Crystal; Symmetry; System; Theory; Result
W3MoGeSi7; Pm; -3% biaxial (010) strain at constant perpendicular cell length; PBEsol; "density of states within about 0.4 eV of the Fermi level 0.116 states/eV per atom; energy relative to the unstrained cell 51.07 meV/atom; mean in-plane stress, positive in tension -21.73 GPa"
NbWO4; P21/c; +1.5% shear strain between [010] and [001]; PBE; "density of states within about 0.4 eV of the Fermi level 0.940 states/eV per atom; energy relative to the unstrained cell 0.355 meV/atom; shear stress 0.744 GPa"
Mg5Co9P7; P-6; ε_[0001] = -2%, uniaxial; PBEsol; "density of states within about 0.4 eV of the Fermi level 0.629 states/eV per atom; energy relative to the unstrained cell 2.576 meV/atom; uniaxial stress, positive in tension -3.183 GPa"
Fe3TlTe3; P63/m; ε_[0001] = +2.4%, uniaxial; r²SCAN; "density of states within about 0.4 eV of the Fermi level 0.690 states/eV per atom; spin polarisation near the Fermi level -1.76 %; largest spin moment on one atom 2.563 μB"